At the DFT-HSE06 level, Al5P2As2Bi (No. 160) (-1% biaxial strain in the (0001) plane) shows a strain energy Es of 2.480 meV/atom and a mean in-plane stress σ∥ (positive = tensile) of -1.642 GPa.
According to DFT-PBEsol, SrLaAsS (No. 160) (+3.6% shear strain between [11-20] and [0001]) has a strain energy Es of 4.984 meV/atom and a stress in shear of 1.591 GPa.
At the DFT-PBEsol level, ordered Hf0.5Zr0.5O2 (No. 115) (+1.5% shear strain between [001] and [110]) shows a strain energy Es of 0.239 meV/atom and a stress in shear of 0.447 GPa.
At the GFN1-xTB (tight binding) level, ordered Ga0.75Al0.25N (No. 38) (+3% uniaxial strain along [001], other dimensions held) shows a strain energy Es of 5.119 meV/atom and a uniaxial stress (tension positive) of 4.152 GPa.
According to rev-vdW-DF2, Na3H2At (No. 139) (-1% biaxial strain in the (001) plane) has a strain energy Es of 3.133 meV/atom and a mean in-plane stress σ∥ (positive = tensile) of -0.553 GPa.
At the PET-OMat-S (machine-learned potential) level, CoPdNi4 (P3m1) (-1.2% uniaxial strain along [11-20]) shows a strain energy Es of 1.379 meV/atom and a uniaxial stress (tension positive) of -3.189 GPa.
According to EAM (force field), TaAu (P4/nmm) (-1.2% uniaxial strain along [100]) has a strain energy Es of 1.026 meV/atom and a uniaxial stress (tension positive) of -1.639 GPa.
At the DFT-r2SCAN level, Zn2SSe (I-42d) (+1% biaxial strain in the (110) plane, other dimensions held) shows a strain energy Es of 2.189 meV/atom and a mean in-plane stress σ∥ (positive = tensile) of 1.625 GPa.
According to DFT-r2SCAN, ordered In0.2Ga0.8P (No. 160) (+2% uniaxial strain along [0001], other dimensions held) has a strain energy Es of 4.522 meV/atom and a uniaxial stress (tension positive) of 3.348 GPa.
According to DFT-PBEsol, Sn6STe5 (P-3m1) (-1.5% biaxial strain in the (10-10) plane) has a strain energy Es of 3.177 meV/atom and a mean in-plane stress σ∥ (positive = tensile) of -1.154 GPa.
At the PET-OMat-S (machine-learned potential) level, tetragonal SrHfO3 (I4/mcm) (+1.5% biaxial strain in the (110) plane, other dimensions held) shows a strain energy Es of 7.576 meV/atom and a mean in-plane stress σ∥ (positive = tensile) of 5.608 GPa.
According to DFT-PBEsol, ZrTiPt2Si2 (No. 115) (-2.4% biaxial strain in the (100) plane, other dimensions held) has a strain energy Es of 26.99 meV/atom and a mean in-plane stress σ∥ (positive = tensile) of -10.81 GPa.
According to SevenNet-0 (machine-learned potential), PbCdSnS3 (P3m1) (-0.75% biaxial strain in the (0001) plane) has a strain energy Es of 0.631 meV/atom and a mean in-plane stress σ∥ (positive = tensile) of -0.556 GPa.
At the DFT-r2SCAN level, CaPtAs2O8 (C2/m) (-1% biaxial strain in the (001) plane) shows a strain energy Es of 1.031 meV/atom and a mean in-plane stress σ∥ (positive = tensile) of -1.284 GPa.
At the r2SCAN+D3(BJ) level, γ-InSe (R3m) (+2.4% biaxial strain in the (0001) plane) shows a strain energy Es of 8.430 meV/atom and a mean in-plane stress σ∥ (positive = tensile) of 1.866 GPa.
At the SCAN level, ordered Sn0.25Si0.75 (No. 115) (-3% uniaxial strain along [100]) shows a strain energy Es of 9.623 meV/atom and a uniaxial stress (tension positive) of -4.441 GPa.
According to vdW-DF2, CaMg2CdO4 (No. 65) (-3% biaxial strain in the (001) plane) has a strain energy Es of 18.90 meV/atom and a mean in-plane stress σ∥ (positive = tensile) of -8.228 GPa.
At the CHGNet 0.3.0 (machine-learned potential) level, HfTaPt10 (C2/m) (-2% biaxial strain in the (001) plane) shows a strain energy Es of 3.702 meV/atom and a mean in-plane stress σ∥ (positive = tensile) of -1.722 GPa.
According to AM05, InAlN2 (I-42d) (-1.5% uniaxial strain along [001], other dimensions held) has a strain energy Es of 2.153 meV/atom and a uniaxial stress (tension positive) of -3.321 GPa.
According to AM05, Ba4N2HI (No. 166) (+0.75% uniaxial strain along [0001]) has a strain energy Es of 0.260 meV/atom and a uniaxial stress (tension positive) of 0.401 GPa.
At the DFT-PBEsol level, Ga2SbS4 (No. 87) (+2.4% biaxial strain in the (001) plane, other dimensions held) shows a strain energy Es of 3.873 meV/atom and a mean in-plane stress σ∥ (positive = tensile) of 0.953 GPa.
According to AM05, α-tungsten(VI) oxide (No. 130) (-3% uniaxial strain along [110]) has a strain energy Es of 9.518 meV/atom and a uniaxial stress (tension positive) of -8.293 GPa.
According to r2SCAN+rVV10+SOC, PbSnSSe (P2/m) (+0.8% biaxial strain in the (010) plane) has a strain energy Es of 1.106 meV/atom and a mean in-plane stress σ∥ (positive = tensile) of 0.826 GPa.
According to DFT-PBEsol, K2NiF4-type C2S (No. 139) (+2% biaxial strain in the (100) plane) has a strain energy Es of 8.209 meV/atom and a mean in-plane stress σ∥ (positive = tensile) of 6.109 GPa.
At the DFT (LDA) level, NaZnAsO4 (I-4) (+2% uniaxial strain along [100], other dimensions held) shows a strain energy Es of 1.332 meV/atom and a uniaxial stress (tension positive) of 1.541 GPa.
According to DFT-HSE06, PbSi3CGe3 (No. 25) (+2.4% biaxial strain in the (100) plane) has a strain energy Es of 14.18 meV/atom and a mean in-plane stress σ∥ (positive = tensile) of 4.492 GPa.
At the MACE-MPA-0 (machine-learned potential) level, PbCO2Cl (No. 12) (-1% biaxial strain in the (010) plane) shows a strain energy Es of 0.376 meV/atom and a mean in-plane stress σ∥ (positive = tensile) of -0.366 GPa.
At the PET-MAD-S 1.6 (machine-learned potential) level, AlB2-type titanium diboride (-1.2% biaxial strain in the (10-10) plane) shows a strain energy Es of 4.148 meV/atom and a mean in-plane stress σ∥ (positive = tensile) of -6.566 GPa.
According to PET-OMat-S+D3(BJ) (machine-learned potential), zinc blende ZnTe (+4.5% shear strain between [110] and [001]) has a strain energy Es of 5.175 meV/atom and a stress in shear of 1.350 GPa.
According to r2SCAN+SOC, Cs2SeF2Cl4 (No. 139) (+2.25% uniaxial strain along [110], other dimensions held) has a strain energy Es of 0.755 meV/atom and a uniaxial stress (tension positive) of 0.362 GPa.
According to DFT-r2SCAN, BNbO4 (No. 216) (-1% biaxial strain in the (001) plane) has a strain energy Es of 1.389 meV/atom and a mean in-plane stress σ∥ (positive = tensile) of -1.218 GPa.
According to r2SCAN+D3(BJ), Zr3SeS5 (No. 146) (+1% biaxial strain in the (0001) plane, other dimensions held) has a strain energy Es of 2.349 meV/atom and a mean in-plane stress σ∥ (positive = tensile) of 1.585 GPa.